BaCN₂ (I4/mcm); derived from HSE06, and from the study of self-trapping (r²SCAN+rVV10, with the carrier's self-interaction removed), with any spin-orbit correction; calculated band gap (including any spin-orbit correction) minus the self-trapped hole level depth: 3.05 eV
Li₂₉MgZnO(CN₂)₁₅(NH₂) (Cm); derived from HSE06, and from the study of self-trapping (r²SCAN+rVV10, with the carrier's self-interaction removed), with any spin-orbit correction; calculated band gap (including any spin-orbit correction) minus the self-trapped hole level depth: 2.60 eV
cubic N2O4 (Im-3); derived from HSE06, and from the study of self-trapping (r²SCAN+rVV10, with the carrier's self-interaction removed), with any spin-orbit correction; calculated band gap (including any spin-orbit correction) minus the self-trapped hole level depth: 2.61 eV
FH₅K₆S₄Si₂ (C2); derived from HSE06, and from the study of self-trapping (r²SCAN, with the carrier's self-interaction removed), with any spin-orbit correction; calculated band gap (including any spin-orbit correction) minus the self-trapped hole level depth: 3.10 eV